Calculated properties

formula; method; remark; result
BiScO₃/SrₓCa₁₋ₓTiO₃ (x = 0.5) heterojunction, (001) orientation, at the in-plane lattice constant of AgNbO₃; a dielectric-dependent hybrid+SOC; -; "valence band step from Sr₀.₅Ca₀.₅TiO₃ to BiScO₃ 0.763 eV; computed E_g(BiScO₃) 3.61 eV; computed E_g(Sr₀.₅Ca₀.₅TiO₃) 3.63 eV"
β-(AlₓGa₁₋ₓ)₂O₃ (x = 0.125)/β-Ga₂O₃ heterojunction, (−201) orientation, at the in-plane lattice constant of β-Ga₂O₃; a dielectric-dependent hybrid+SOC; this method failed a lab check: barrier for holes; valence band step from β-Ga₂O₃ to β-Al₀.₂₅Ga₁.₇₅O₃ -0.0458 eV
GaAs/ZnSe₁₋ₓTeₓ (x = 0.25) heterojunction, (110) orientation, at the in-plane lattice constant of GaAs; HSE06+SOC; -; "valence band step from ZnSe₀.₇₅Te₀.₂₅ to GaAs 0.480 eV; computed E_g(GaAs) 1.30 eV; computed E_g(ZnSe₀.₇₅Te₀.₂₅) 1.95 eV"
PbHfO₃/PbHfₓTi₁₋ₓO₃ (x = 0.5) heterojunction, (001) orientation, at the in-plane lattice constant of KTaO₃; a dielectric-dependent hybrid+SOC; -; "valence band step from PbHf₀.₅Ti₀.₅O₃ to PbHfO₃ -0.147 eV; computed E_g(PbHfO₃) 3.05 eV; computed E_g(PbHf₀.₅Ti₀.₅O₃) 3.25 eV"
SrSnO₃/BaₓCa₁₋ₓHfO₃ (x = 0.5) heterojunction, (001) orientation, at the in-plane lattice constant of LaScO₃; a dielectric-dependent hybrid+SOC; -; "valence band step from Ba₀.₅Ca₀.₅HfO₃ to SrSnO₃ -0.156 eV; computed E_g(SrSnO₃) 4.25 eV; computed E_g(Ba₀.₅Ca₀.₅HfO₃) 6.01 eV"
PbZrₓTi₁₋ₓO₃ (x = 0.5)/LaScO₃ heterojunction, (001) orientation, at the in-plane lattice constant of KNbO₃; a dielectric-dependent hybrid+SOC; -; "valence band step from LaScO₃ to PbZr₀.₅Ti₀.₅O₃ 0.960 eV; computed E_g(PbZr₀.₅Ti₀.₅O₃) 3.14 eV; computed E_g(LaScO₃) 6.20 eV"
KNbO₃/LaAlₓSc₁₋ₓO₃ (x = 0.25) heterojunction, (001) orientation, at the in-plane lattice constant of KTaO₃; a dielectric-dependent hybrid+SOC; -; "valence band step from LaAl₀.₂₅Sc₀.₇₅O₃ to KNbO₃ 0.101 eV; computed E_g(KNbO₃) 2.90 eV; computed E_g(LaAl₀.₂₅Sc₀.₇₅O₃) 6.28 eV"
AlₓGa₁₋ₓN (x = 0.5)/AlₓGa₁₋ₓN (x = 0.625) heterojunction, (0001) orientation, at the in-plane lattice constant of AlN; HSE06+SOC; this method failed a lab check: barrier for holes; valence band step from Al₀.₆₂₅Ga₀.₃₇₅N to Al₀.₅Ga₀.₅N 0.155 eV
KNbO₃/LaₓY₁₋ₓScO₃ (x = 0.5) heterojunction, (001) orientation, at the in-plane lattice constant of Ba₀.₅Sr₀.₅TiO₃; a dielectric-dependent hybrid+SOC; -; "valence band step from La₀.₅Y₀.₅ScO₃ to KNbO₃ 0.0726 eV; computed E_g(KNbO₃) 2.94 eV; computed E_g(La₀.₅Y₀.₅ScO₃) 6.35 eV"
AlₓGa₁₋ₓN (x = 0.25)/In₀.₀₆₂₅Al₀.₁₂₅Ga₀.₈₁₂₅N heterojunction, (10−10) orientation, at the in-plane lattice constant of GaN; HSE06+SOC; this method failed a lab check: barrier for holes; valence band step from In₀.₀₆₂₅Al₀.₁₂₅Ga₀.₈₁₂₅N to Al₀.₂₅Ga₀.₇₅N -0.154 eV
Sr₀.₅Ca₀.₅Zr₀.₇₅Sn₀.₂₅O₃/BaₓSr₁₋ₓHfO₃ (x = 0.5) heterojunction, (001) orientation, at the in-plane lattice constant of SrHf₀.₇₅Ti₀.₂₅O₃; a dielectric-dependent hybrid+SOC; -; "valence band step from Ba₀.₅Sr₀.₅HfO₃ to Sr₀.₅Ca₀.₅Zr₀.₇₅Sn₀.₂₅O₃ -0.124 eV; computed E_g(Sr₀.₅Ca₀.₅Zr₀.₇₅Sn₀.₂₅O₃) 6.43 eV; computed E_g(Ba₀.₅Sr₀.₅HfO₃) 6.00 eV"
β-(AlₓGa₁₋ₓ)₂O₃ (x = 0.25)/β-(AlₓGa₁₋ₓ)₂O₃ (x = 0.75) heterojunction, (−201) orientation, at the in-plane lattice constant of β-Al₀.₅Ga₁.₅O₃; a dielectric-dependent hybrid+SOC; this method failed a lab check: barrier for holes; valence band step from β-Al₁.₅Ga₀.₅O₃ to β-Al₀.₅Ga₁.₅O₃ 0.351 eV
ZnSe₁₋ₓTeₓ (x = 0.3125)/In₀.₆₂₅Al₀.₃₁₂₅Ga₀.₀₆₂₅P heterojunction, (110) orientation, at the in-plane lattice constant of In₀.₆₂₅Ga₀.₃₇₅P; HSE06+SOC; -; "valence band step from In₀.₆₂₅Al₀.₃₁₂₅Ga₀.₀₆₂₅P to ZnSe₀.₆₈₇₅Te₀.₃₁₂₅ 0.146 eV; computed E_g(ZnSe₀.₆₈₇₅Te₀.₃₁₂₅) 1.88 eV; computed E_g(In₀.₆₂₅Al₀.₃₁₂₅Ga₀.₀₆₂₅P) 2.16 eV"
GaSb/In₀.₉₃₇₅Al₀.₀₆₂₅As₀.₆₈₇₅Sb₀.₃₁₂₅ heterojunction, (001) orientation, at the in-plane lattice constant of InAs; HSE06+SOC; -; "valence band step from In₀.₉₃₇₅Al₀.₀₆₂₅As₀.₆₈₇₅Sb₀.₃₁₂₅ to GaSb 0.270 eV; computed E_g(GaSb) 0.610 eV"
YScO₃/SrTiO₃ heterojunction, (001) orientation, at the in-plane lattice constant of YAl₀.₂₅Lu₀.₇₅O₃; a dielectric-dependent hybrid+SOC; -; "valence band step from SrTiO₃ to YScO₃ -0.286 eV; computed E_g(YScO₃) 6.59 eV; computed E_g(SrTiO₃) 3.38 eV"
Ge/Zn₀.₅Cd₀.₅S₀.₅Se₀.₅ heterojunction, (110) orientation, at the in-plane lattice constant of GaAs; HSE06+SOC; -; "valence band step from Zn₀.₅Cd₀.₅S₀.₅Se₀.₅ to Ge 1.62 eV; computed E_g(Ge) 0.711 eV; computed E_g(Zn₀.₅Cd₀.₅S₀.₅Se₀.₅) 2.08 eV"
Al0.0625Ga0.9375As/Ge on GaAs(110); HSE06+SOC; -; "valence band step from Ge to Al₀.₀₆₂₅Ga₀.₉₃₇₅As -0.628 eV; computed E_g(Al₀.₀₆₂₅Ga₀.₉₃₇₅As) 1.38 eV; computed E_g(Ge) 0.711 eV"
SrZrₓGe₁₋ₓO₃ (x = 0.25)/SrₓPb₁₋ₓTiO₃ (x = 0.5) heterojunction, (001) orientation, at the in-plane lattice constant of Sr₀.₅Pb₀.₅TiO₃; a dielectric-dependent hybrid+SOC; -; "valence band step from Sr₀.₅Pb₀.₅TiO₃ to SrZr₀.₂₅Ge₀.₇₅O₃ -1.05 eV; computed E_g(SrZr₀.₂₅Ge₀.₇₅O₃) 4.64 eV; computed E_g(Sr₀.₅Pb₀.₅TiO₃) 2.56 eV"
SrSnO₃/NaₓAg₁₋ₓTaO₃ (x = 0.5) heterojunction, (001) orientation, at the in-plane lattice constant of AgTaO₃; a dielectric-dependent hybrid+SOC; -; "valence band step from Na₀.₅Ag₀.₅TaO₃ to SrSnO₃ -1.10 eV; computed E_g(SrSnO₃) 4.67 eV; computed E_g(Na₀.₅Ag₀.₅TaO₃) 3.53 eV"
KTaₓNb₁₋ₓO₃ (x = 0.5)/KTaO₃ heterojunction, (001) orientation, at the in-plane lattice constant of SrTiO₃; a dielectric-dependent hybrid+SOC; -; "valence band step from KTaO₃ to KTa₀.₅Nb₀.₅O₃ 0.0979 eV; computed E_g(KTa₀.₅Nb₀.₅O₃) 3.38 eV; computed E_g(KTaO₃) 3.85 eV"
SrₓPb₁₋ₓSnO₃ (x = 0.5)/SrₓPb₁₋ₓHfO₃ (x = 0.5) heterojunction, (001) orientation, at the in-plane lattice constant of KTa₀.₇₅Nb₀.₂₅O₃; a dielectric-dependent hybrid+SOC; -; "valence band step from Sr₀.₅Pb₀.₅HfO₃ to Sr₀.₅Pb₀.₅SnO₃ -0.163 eV; computed E_g(Sr₀.₅Pb₀.₅SnO₃) 3.37 eV; computed E_g(Sr₀.₅Pb₀.₅HfO₃) 3.88 eV"
YScO₃/PbZrₓTi₁₋ₓO₃ (x = 0.25) heterojunction, (001) orientation, at the in-plane lattice constant of BiScO₃; a dielectric-dependent hybrid+SOC; -; "valence band step from PbZr₀.₂₅Ti₀.₇₅O₃ to YScO₃ -0.887 eV; computed E_g(YScO₃) 6.38 eV; computed E_g(PbZr₀.₂₅Ti₀.₇₅O₃) 2.49 eV"
AlₓGa₁₋ₓN (x = 0.125)/InₓAl₁₋ₓN (x = 0.0625) heterojunction, (0001) orientation, at the in-plane lattice constant of GaN; HSE06+SOC; this method failed a lab check: barrier for holes; valence band step from In₀.₀₆₂₅Al₀.₉₃₇₅N to Al₀.₁₂₅Ga₀.₈₇₅N 0.426 eV
Zn₀.₂₅Cd₀.₇₅S₀.₅Te₀.₅/AlAs₁₋ₓSbₓ (x = 0.6875) heterojunction, (110) orientation, at the in-plane lattice constant of InAs; HSE06+SOC; -; "valence band step from AlAs₀.₃₁₂₅Sb₀.₆₈₇₅ to Zn₀.₂₅Cd₀.₇₅S₀.₅Te₀.₅ -0.765 eV; computed E_g(Zn₀.₂₅Cd₀.₇₅S₀.₅Te₀.₅) 1.44 eV; computed E_g(AlAs₀.₃₁₂₅Sb₀.₆₈₇₅) 1.48 eV"
SrHfₓSn₁₋ₓO₃ (x = 0.5)/SrₓPb₁₋ₓHfO₃ (x = 0.5) heterojunction, (001) orientation, at the in-plane lattice constant of Sr₀.₅Pb₀.₅HfO₃; a dielectric-dependent hybrid+SOC; -; "valence band step from Sr₀.₅Pb₀.₅HfO₃ to SrHf₀.₅Sn₀.₅O₃ -1.35 eV; computed E_g(SrHf₀.₅Sn₀.₅O₃) 6.62 eV; computed E_g(Sr₀.₅Pb₀.₅HfO₃) 4.27 eV"
BaₓSr₁₋ₓHfO₃ (x = 0.5)/SrSnₓTi₁₋ₓO₃ (x = 0.25) heterojunction, (001) orientation, at the in-plane lattice constant of SrSnO₃; a dielectric-dependent hybrid+SOC; -; "valence band step from SrSn₀.₂₅Ti₀.₇₅O₃ to Ba₀.₅Sr₀.₅HfO₃ -0.398 eV; computed E_g(Ba₀.₅Sr₀.₅HfO₃) 5.99 eV; computed E_g(SrSn₀.₂₅Ti₀.₇₅O₃) 3.71 eV"
β-AlGaO3/β-Al1.25Ga0.75O3 on β-Ga2O3(010); a dielectric-dependent hybrid+SOC; this method failed a lab check: barrier for holes; valence band step from β-Al₁.₂₅Ga₀.₇₅O₃ to β-AlGaO₃ 0.0647 eV
β-AlₓIn₁₋ₓGaO₃ (x = 0.5)/β-(InₓGa₁₋ₓ)₂O₃ (x = 0.25) heterojunction, (010) orientation, at the in-plane lattice constant of β-Al₀.₂₅In₀.₅Ga₁.₂₅O₃; a dielectric-dependent hybrid+SOC; this method failed a lab check: barrier for holes; valence band step from β-In₀.₅Ga₁.₅O₃ to β-Al₀.₅In₀.₅GaO₃ 0.125 eV
InP/Zn0.625Cd0.375Se on InP(110); HSE06+SOC; -; "valence band step from Zn₀.₆₂₅Cd₀.₃₇₅Se to InP 0.407 eV; computed E_g(InP) 1.38 eV; computed E_g(Zn₀.₆₂₅Cd₀.₃₇₅Se) 1.76 eV"
ZnO/Mg0.375Zn0.625O on GaN(0001); HSE06+SOC; this method failed a lab check: barrier for holes; valence band step from Mg₀.₃₇₅Zn₀.₆₂₅O to ZnO 0.372 eV
β-(AlₓGa₁₋ₓ)₂O₃ (x = 0.125)/β-Ga₂O₃ heterojunction, (010) orientation, at the in-plane lattice constant of β-Al₀.₅In₀.₂₅Ga₁.₂₅O₃; a dielectric-dependent hybrid+SOC; this method failed a lab check: barrier for holes; valence band step from β-Ga₂O₃ to β-Al₀.₂₅Ga₁.₇₅O₃ 0.0284 eV
KTaO₃/KTaₓNb₁₋ₓO₃ (x = 0.5) heterojunction, (001) orientation, at the in-plane lattice constant of NdScO₃; a dielectric-dependent hybrid+SOC; -; "valence band step from KTa₀.₅Nb₀.₅O₃ to KTaO₃ -0.102 eV; computed E_g(KTaO₃) 3.72 eV; computed E_g(KTa₀.₅Nb₀.₅O₃) 3.25 eV"